1. (0001)-oriented β-Si3N4 with 6.0 NH2 and 6.0 NH surface species per nm², band of the symmetric N-H stretch of weakly hydrogen-bonded NH2 bonded to Si (one mode per cell) at the reacting site after the step N-H* + N-Hf(NH2)3* → (N)2Hf(NH2)2* + NH3 (earlier: HfCl4 binds at N-H and loses Cl as HCl, then NH3 replaces the grafted group's Cl with NH2, releasing HCl (three times)), 1.5 nm² cell: r²SCAN+rVV10 (remark: such values missed their lab check in r2SCAN+rVV10; the product may have lower forms; rough for a hydrogen-bonded group) Morse estimate of the anharmonic vibrational wave number 3353 cm⁻¹
2. hydroxylated α-cristobalite SiO2(101) (single silanols, 4.9 OH/nm²), band of the O-H stretch of hydrogen-bonded OH bonded to Al and Si (one mode per cell) at the reacting site after the step O-SiMe3* + AlCl3 → O-AlCl2* + SiMe3Cl (earlier: SiMe3(NMe2) binds at O-H and loses NMe2 as HNMe2), 1.6 nm² cell: r²SCAN+rVV10 (remark: such values missed their lab check in r2SCAN+rVV10; the product may have lower forms; rough for a hydrogen-bonded group) Morse estimate of the anharmonic vibrational wave number 3124 cm⁻¹
3. OH-terminated wurtzite ZnO(0001) (5.6 bridging OH nm⁻²), band of the O-H stretch of weakly hydrogen-bonded OH bonded to three Zn (one mode per cell) at the reacting site after the step O-H* + SiMe3(NMe2) → O-SiMe3* + HNMe2, 1.1 nm² cell: r²SCAN+rVV10 (remark: such values missed their lab check in r2SCAN+rVV10; the slab has an unscreened polarization field; the product may have lower forms; rough for a hydrogen-bonded group) Morse estimate of the anharmonic vibrational wave number 3619 cm⁻¹
4. amorphous InGaZnO4 with a surface OH density of 6.9 nm⁻², band of the O-H stretch of hydrogen-bonded OH bonded to Hf and In (one mode per cell) at the reacting site before the step O-H* + O-HfCl3* → (O)2HfCl2* + HCl (earlier: HfCl4 binds at O-H and loses Cl as HCl), 1.2 nm² cell: r²SCAN+rVV10 (remark: such values missed their lab check in r2SCAN+rVV10; one small patch, and a learned potential made the glass; rough for a hydrogen-bonded group) Morse estimate of the anharmonic vibrational wave number 2678 cm⁻¹
5. OH-terminated α-Al2O3(0001) with 15.3 bridging OH nm⁻², band of the O-H stretch of weakly hydrogen-bonded OH bonded to two Al (the 3rd highest in wavenumber of 3 such; one mode per cell) at the reacting site after the step Ru(dmbd)(CO)3 → Ru(dmbd)(CO)2* + CO (dmbd = 2,3-dimethylbutadiene), 1.4 nm² cell: r²SCAN+rVV10 (remark: such values missed their lab check in r2SCAN+rVV10; the product may have lower forms; rough for a hydrogen-bonded group) Morse estimate of the anharmonic vibrational wave number 3506 cm⁻¹
6. hydroxylated m-HfO2(-111) with 2.3 terminal and 2.3 bridging OH groups per nm², band of the O-H stretch of hydrogen-bonded OH bonded to two Hf (one mode per cell) at the reacting site before the step OH* + MeSO3H → O3SMe* + H2O, 1.3 nm² cell: r²SCAN+rVV10 (remark: such values missed their lab check in r2SCAN+rVV10; rough for a hydrogen-bonded group) Morse estimate of the anharmonic vibrational wave number 2813 cm⁻¹